DFT results

Rb2AgNbSe4 (Fddd) | r2SCAN+rVV10 (remark: another defect is cheaper) | energy of the cheapest swap of two unlike atoms: 2.12 eV
La3Au4Al4 (Immm) | r2SCAN meta-GGA | energy of the cheapest swap of two unlike atoms: 0.84 eV
Ca4SiP4 (P-43n) | r2SCAN meta-GGA (remark: another defect is cheaper) | energy of the cheapest swap of two unlike atoms: 4.72 eV
Y3Zn8 (Immm) | r2SCAN meta-GGA (remark: another defect is cheaper) | energy of the cheapest swap of two unlike atoms: 2.38 eV
Ir3Si (I4/mcm) | r2SCAN meta-GGA | energy of the cheapest swap of two unlike atoms: 2.26 eV
TlTaS3 (Pnma) | r2SCAN+rVV10 | energy of the cheapest swap of two unlike atoms: 2.60 eV
Nb3Co3C (Fd-3m) | r2SCAN meta-GGA | energy of the cheapest swap of two unlike atoms: 1.40 eV
ErCo2In (Pmma) | r2SCAN meta-GGA | energy of the cheapest swap of two unlike atoms: 1.34 eV
Nb5Ge4 (Pnma) | r2SCAN meta-GGA | energy of the cheapest swap of two unlike atoms: 3.04 eV
C1b MnAuSn | r2SCAN meta-GGA | energy of the cheapest swap of two unlike atoms: 1.61 eV
AgCu2SbSe4 (I-42m) | r2SCAN meta-GGA | energy of the cheapest swap of two unlike atoms: 0.10 eV
Cu11Sb3 (Amm2) | r2SCAN meta-GGA | energy of the cheapest swap of two unlike atoms: 0.59 eV
Sb2Te2S (R-3m), elements: metals | r2SCAN+rVV10 | energy of the cheapest swap of two unlike atoms: 1.08 eV
HfZr2N4 (Pnma), elements: metals | r2SCAN meta-GGA | energy of the cheapest swap of two unlike atoms: 0.01 eV
GeTeSe (P21/m) | r2SCAN+rVV10 | energy of the cheapest swap of two unlike atoms: 0.95 eV
rucklidgeite (PbBi2Te4) (R-3m) | r2SCAN+rVV10 | energy of the cheapest swap of two unlike atoms: 0.30 eV
TlEr3Te2 (Immm) | r2SCAN+rVV10 | energy of the cheapest swap of two unlike atoms: 0.57 eV
Zr4As3 (I-43d) | r2SCAN+rVV10 | energy of the cheapest swap of two unlike atoms: 5.08 eV
ScIn3S6 (R3) | r2SCAN+rVV10 | energy of the cheapest swap of two unlike atoms: -0.10 eV
Cu2ZnSiTeSe3 (P1), elements: metals | r2SCAN+rVV10 | energy of the cheapest swap of two unlike atoms: 0.22 eV
Mg3ZnTe4 (P-43m) | r2SCAN+rVV10 | energy of the cheapest swap of two unlike atoms: -0.05 eV
ThSnPo (P4/nmm), elements: metals | r2SCAN meta-GGA | energy of the cheapest swap of two unlike atoms: 1.48 eV
Sc2InC MAX phase | r2SCAN meta-GGA | energy of the cheapest swap of two unlike atoms: 2.61 eV
VMnCoGa (P-43m) | r2SCAN meta-GGA | energy of the cheapest swap of two unlike atoms: -0.45 eV